Simulation summary

[LDA] orthorhombic ZrMoGe (space group Pnma, No. 62), (100) facet, slab thickness = 14.0 Å: electron work function = 3.44 eV
[HSE12s] monoclinic InAu5Sb2 (space group P21/m, No. 11), (100) facet, slab thickness = 9.7 Å: electron work function = 4.61 eV
[SOGGA] hexagonal HfNi6Si6 (space group P6/mmm, No. 191), (10-11) facet, slab thickness = 3.7 Å: electron work function = 4.92 eV
[r²SCAN+D3(BJ)-ATM] hexagonal KAg2 (space group P63/mmc, No. 194), (10-10) facet, slab thickness = 14.9 Å: electron work function = 2.32 eV
[vdW-DF2] WTi3Mo2C6 (space group C2/m), (100) surface, 9.2 Å film: electron work function = 4.40 eV
[HSE06] orthorhombic Ag2AsSe3 (space group Imm2, No. 44), (010) facet, slab thickness = 6.0 Å (remark: doubtful): electron work function = 5.48 eV
[r2SCAN] orthorhombic Nb2RhAu2 (space group Immm, No. 71), (001) facet, slab thickness = 14.3 Å: electron work function = 4.95 eV
[BEEF-vdW] WFe5Al4 (space group P4/mmm), (101) surface, 11.3 Å film: electron work function = 4.36 eV